formula	symmetry	theory	net moment [μB per atom]
Bi7Ni2I4	#12	r2SCAN+rVV10	0.00
In3Ta3O6(BO3)2	#157	r2SCAN+rVV10	0.00
Ge2PoI2	#160	r2SCAN+rVV10	0.00
6H-Ba3SrTa2O9	-	PBE0	0.00
Tl4HgI4Br2	#128	r2SCAN	0.00
(NF3)(BrF5)	#36	r2SCAN+D4	0.00
BaAg2Cu2S3	#63	r2SCAN	0.00
Mg2CdAs2	#164	r2SCAN+rVV10	0.00
RbSr3SbO6	#167	r2SCAN	0.00
LiPdH	#47	r2SCAN	0.00
NaLi2NbSe4	#5	r2SCAN+rVV10	0.00
KAlF4	Ima2	r2SCAN	0.00
Na2LiPO4	#82	r2SCAN+rVV10	0.00
SrLa2Pb2As4	P-3m1	r2SCAN+rVV10	0.00
silver bismuth sulfide	#227	r2SCAN+rVV10	0.00
ZrCu2Zn	Fm-3m	r2SCAN	0.00